Calculated properties

cubic KTaO3 (Pm-3m), cubic perovskite structure, in shear on (001) along [110], other stresses relaxed | DFT-PBEsol (remark: not checked against measurements; in r2SCAN an instability sets in before the peak) | engineering shear strain at peak shear stress 42 %
o-HfO2 (Pca2_1), nearest-neighbor Sr(Hf)–Sr(Hf) pair, charge -1, spin 1/2, about C1 symmetry, nucleus: O with 1 O at 2.06 Å and 4 Hf at 2.14 to 2.29 Å, 2.06 Å from the atom with the most spin | DFT-HSE06 (remark: the electron may be partly the host's own) | ¹⁷O A-tensor eigenvalue of smallest magnitude -27.5 MHz | intermediate-magnitude principal value of the ¹⁷O hyperfine tensor -27.7 MHz | largest-magnitude principal value of the ¹⁷O hyperfine tensor -198 MHz | core contribution to the ¹⁷O Fermi contact term 48.3 MHz
MoSi2(112) surface reaction MoO2Br2* → MoO2Br* + Br* (tetragonal structure, Si-terminated slab, 16.9 at./nm² of preadsorbed Si), 1.24 nm² cell | RPBE//rev-vdW-DF2 (remark: the layer has a lower arrangement that the search missed; the surface itself rearranges; counts from the reactant's rearranged layer; the top may be too high, as its layer is in a higher form than the reactant's; the top lies below the separated reactants or products) | TS energy vs. gas-phase reactant -1.13 eV | change in transition-state energy from the clean surface, with both energies relative to the gas 0.19 eV
wurtzite-structure AlN containing 16.7 at.% calcium and 16.7 at.% hafnium relative to total cations, (0001) film at -2% biaxial strain, one quasi-random Al32Ca8Hf8N48 cell, uniform polarization reversal through the layered hexagonal structure | r2SCAN+rVV10 | mean anion travel with respect to the cation sublattice 1.238 Å | mean effective charge of an anion over its switching displacement -2.96 e
titanium-doped germanium (Fd-3m) with a substitutional dopant concentration of 6.8×10²⁰ cm⁻³ (1.56 at.%), periodic array of neutral dopants, at the undoped r2SCAN lattice, no spin-orbit coupling, conduction band edge taken at L | LAK on r2SCAN geometries (remark: not checked against measurements) | energy of the lowest split conduction-band-edge level in the doped crystal relative to the undoped edge 0.030 eV | spectral weight of the lowest sublevel of the split CBM 79 % | ΔE of the second-lowest split CBM level (doped minus undoped) 0.310 eV | fraction of conduction-band-edge spectral weight in the second lowest of the split levels 9 %
Re diffusion in bulk fcc Rh | DFT-r2SCAN (remark: this method missed its lab check; not relaxed in its magnetic state) | Re_Rh–V_Rh pair migration barrier 2.68 eV
ordered Hf0.5Zr0.5O2 (Pc), nearest-neighbor Sc(Hf)–Y(Hf) pair, an ordered alloy, in its lowest form at each charge | DFT-r2SCAN (remark: the pair may not be bound; its two charges lie on unlike sites or axes; not checked against measurements) | transition level ε(0/2-) measured from the VBM 0.16 eV | pressure derivative of the (0/-2) level position above the valence-band maximum -12 meV/GPa | pressure coefficient of EC − ε(0/-2) 25 meV/GPa
homogeneous gas reaction TaCl5 + GeH2 → Ta(GeH2Cl)Cl4 (bond insertion) | ωB97X-D3(BJ) (remark: the bond is only partly broken in the product) | Hirshfeld charge on Ta in the product 0.46 e | Hirshfeld charge on Ge in the product 0.21 e
β-Ga2O3, clean (010) surface, ordered monolayer of the thiol C8H18S (R-SH → RS* + H*, R = octyl, H* on a surface anion), 4.37 molecules per nm², 3 per cell | BEEF-vdW on rev-vdW-DF2 geometries (remark: not checked against measurements; the uncoated surface has a lower, rebuilt form) | energy change per molecule on reaction of the gas with the uncoated surface (negative if energy is released) -1.93 eV
uncovered (110) face of tantalum, surface Ta atom (bonded to 10 Ta, and to 2 O of the adsorbate; 0.1 Å above the adsorbate-free surface's top heavy atom; one of 2 alike) beside reacted O3 (split into 3 × O (on Ta)), coverage 0.81 per nm² | r2SCAN+rVV10 (remark: other products may be lower) | shortest Ta–Ta bond 2.82 Å | longest Ta–Ta bond 3.51 Å | distance from Ta to the nearest O atom of the adsorbate 2.05 Å | largest Ta(surface)–O(adsorbate) bond distance 2.07 Å
free-standing (100)-cut membrane of rutile-structured SnO2 (P42/mnm) comprising 6 cationic layers, 2×1 cell, with 2 NH3 taken up on each face per 30 Å² cell | PBEsol on r2SCAN+rVV10 geometries (remark: not checked against measurements; sensitive to the arrangement of H) | magnitude of the vacuum-level offset between the two faces 0.02 eV
tetragonal SrTiO3 (I4/mcm), Au(Ti), charge 0, spin 1/2, about C1 symmetry, nucleus: Au with 6 O at 1.98 to 2.15 Å, part of the defect and with the most spin | DFT-HSE06 (remark: transition-metal guests' couplings missed their lab check; this charge is never the stable one; some of the distortion may be the host's own; the orbital term is left out, and may be large) | smallest-magnitude principal value of the ¹⁹⁷Au hyperfine tensor -18.6 MHz | ¹⁹⁷Au principal hyperfine coupling constant of intermediate magnitude -77.8 MHz | ¹⁹⁷Au principal hyperfine coupling constant of largest magnitude -78.8 MHz | ¹⁹⁷Au isotropic hyperfine constant, core-polarization contribution -79.0 MHz
amorphous In-Ga-Zn oxide (In:Ga:Zn = 4:1:1), Ga atom (bonded to 5 O; 3.85 Å from the defect) at interstitial H (charge +1; as a hydroxyl; nearest metals In at 2.5 Å, In at 2.6 Å, In at 2.6 Å, In at 2.7 Å and Ga at 2.8 Å) | LAK on r2SCAN geometries (remark: such values missed their lab check; a learned potential made the glass; the sign means little, as η is near 1) | ⁷¹Ga quadrupolar coupling constant C_Q -11.9 MHz
reaction Si3H8* → SiH3SiH2SiH2* + H* on Si-terminated MnP-type RhSi(011) (axes b < a < c) precovered with 4.4 PF3 per nm², 1.58 nm² cell | optB88-vdW//rev-vdW-DF2 (remark: the same calculation in rev-vdW-DF2 missed its lab check on clean surfaces' barriers; it may split as it lands; the saddle has no imaginary mode on a rigid slab) | intrinsic activation energy of the surface step, from the adsorbed reactant 0.16 eV
zero-bias junction of w-Ga0.67Sc0.33N(0001) with Si-terminated CoSi2(111) on both sides, 8 cation planes thick, ordered alloy with zigzag chains of the rarer cation, fluorite-type CoSi2 strained to fit the film, abrupt single-domain model | RPBE on r2SCAN+rVV10 geometries (remark: not checked against measurements) | through-thickness electric field in the film (positive along P, negative against it) 3.2 MV/cm
C-type Sc2O3, Sr(Sc), on the 8a site with 6 O neighbours at a mean 2.12 Å, with the pure elements as reservoirs | r2SCAN with HSE06 band edges (remark: a lower state may be missing; not checked against measurements) | energy of defect formation with the Fermi level at the gap centre 3.66 eV | equilibrium charge state for a mid-gap Fermi level -1 e
hexagonal Ti (P6_3/mmc), Be diffusing interstitially | RPBE on r2SCAN geometries (remark: the same calculation in r2SCAN missed its lab check) | E_saddle,max − E_sub 1.80 eV
Si(111), with one F on each top Si atom, C atom (in C2H6AlCl; bonded to 3 H and Al; one of 2 alike) of reacted AlMe2Cl (turned into C2H6AlClF (with F from the slab, on Si)), coverage 0.87 per nm² | r2SCAN ΔSCF on r2SCAN+rVV10 geometries (remark: its lab check passed, but had no case like this; an idealized termination; other products may be lower) | binding energy Eb of the carbon 1s level with respect to the vacuum level of the surface without adsorbates (calibrated to one measured line) 289.10 eV
GaN, Au(Ga), charge -1, spin 1/2, about C3v symmetry, nucleus: N with 3 Ga at 1.92 Å and 1 Au at 2.15 Å, 2.15 Å from the atom with the most spin | DFT-HSE06 | p-orbital spin population in the atom's PAW sphere 0.216 electrons
interstitially incorporated Ir in amorphous TiSi2O6, charge +3, Fermi level at mid-gap, mean over cells' lowest sites | DFT-r2SCAN (remark: not checked against measurements; a learned potential made the glass; the glass settled further in some cells) | E_sol (ref. bulk Ir) 4.61 eV | dissolution energy with respect to a free Ir atom -2.49 eV
indium gallium oxide (amorphous, 1 In per 1 Ga), O atom (bonded to 2 In and 1 Ga; 3.83 Å from the defect) at an O vacancy holding one H (charge +1; as H on metal; the missing O was bonded to 1 In and 2 Ga; nearest metals Ga at 1.9 Å, In at 2.3 Å, Ga at 2.8 Å, In at 3.5 Å and In at 3.6 Å) | DFT-r2SCAN (remark: not checked against measurements; a learned potential made the glass; without the cell's charged background, about 0.2 eV higher per unit of positive charge; with the core hole its sign may differ) | initial-state oxygen 1s core-electron binding energy minus its mean value in the film without defects -0.20 eV | ΔEB(O 1s, initial state) with respect to the same site in the defect-free cell -0.03 eV
otherwise H-covered AlN(0001), reaction InCH3(g) + NH2* → NH(InH(CH3))* (insertion in a surface bond) at a surface Al atom, H on three top atoms in four, a neighbouring Al bears H, 1.00 nm² cell | RPBE//r2SCAN+rVV10 (remark: not checked against measurements; a higher saddle may lie on the way; a lower path may exist; the path was followed in a higher electronic state; the surface rearranged as it relaxed) | transition-state energy relative to the adsorbed state 2.89 eV | apparent barrier referenced to separated reactants 1.21 eV | reverse barrier height Eb,rev 1.75 eV
elementary step SiH2OCH3* → SiHOCH3* + H* on the Si-terminated (210) surface of HfSi (cell with b < c < a) | optB88-vdW//rev-vdW-DF2 (remark: the same calculation in rev-vdW-DF2 missed its lab check) | intrinsic activation energy of the surface step, from the adsorbed reactant 0.31 eV
a-Al2O3 on a-In3GaZn2O8, Zn atom (bonded to 4 O at 1.91 to 2.05 Å; 1.7 Å from the defect's centre; 5.2 Å into the amorphous In3GaZn2O8 from the interface) at an O vacancy (charge +2; 5.2 Å into the amorphous In3GaZn2O8 from the interface) in a stack | r2SCAN ΔSCF on HSE06 geometries (remark: atoms' shifts narrowly missed their lab check; one small model of the interface; includes a wider rearrangement of the stack) | Zn 2p CLS vs. the same atom with the defect absent 0.58 eV